Calculated properties

BaAl2TeO6 (space group P-1, no. 2); r2SCAN meta-GGA; calculated E_gap 3.37 eV
TbMoFe11 (space group Imm2); r2SCAN meta-GGA; atomic volume 13.4 Å^3/atom
LaLu2N3 (space group P6_3/mmc, no. 194); r2SCAN meta-GGA; net spin moment 0.00 μ_B/atom
NaLaRu4As4 (space group P4mm); r2SCAN meta-GGA; net spin moment 0.00 μ_B/atom
Fe2Ni2Ir (space group P6_3/mmc, no. 194); r2SCAN meta-GGA; net spin moment 1.63 μ_B/atom
Hg3SeS2 (space group Cc, no. 9); HSEsol; calculated direct band gap 0.09 eV; ρ 7.90 g cm⁻³; E_hull (compound itself excluded from the hull) 3 meV atom⁻¹
Ta2Mn3Co (space group P6_3/mmc, no. 194); r2SCAN meta-GGA; net spin moment 0.00 μ_B/atom
NiSiO4 (space group C2/m, no. 12); r²SCAN+U; net spin moment 0.00 μ_B/atom